1. Ti₆₀B₁₅N₂₅ in amorphous form, rapidly cooled from the liquid state: GGA-PBEsol (remark: some light atoms bonded to each other; a learned potential made the glass) B-to-closest-B separation (typ.) 1.75 Å, B-to-closest-N separation (typ.) 2.95 Å, B-to-closest-Ti separation (typ.) 2.23 Å, N-to-closest-N separation (typ.) 2.81 Å, N-to-closest-Ti separation (typ.) 2.00 Å, Ti-to-closest-Ti separation (typ.) 2.70 Å